At the r2SCAN meta-GGA level, Zr5O4N4 (space group F-43m) shows a net magnetic moment of 0.00 μB per atom. According to r2SCAN meta-GGA, TiCu5In2 (space group P4/mmm) has a net magnetic moment of 0.00 μB per atom. According to r2SCAN meta-GGA, YCo3Ga2 (space group Cmmm) has a net magnetic moment of 0.00 μB per atom. According to r²SCAN+rVV10, Sc2SiAs (space group Cmcm) has a net magnetic moment of 0.00 μB per atom. At the HSE06+D3 level, CaCd3(OH)S3Cl (space group Pmc2_1) shows a net magnetic moment of 0.00 μB per atom. At the r2SCAN meta-GGA level, V5Cu4 (space group I4/mmm) shows a net magnetic moment of 0.00 μB per atom. According to r²SCAN+U, Mn2As2O7 (space group C2/c) has a net magnetic moment of 0.00 μB per atom. At the r2SCAN meta-GGA level, TiAg2Al5 (space group Pmma) shows a net magnetic moment of 0.00 μB per atom.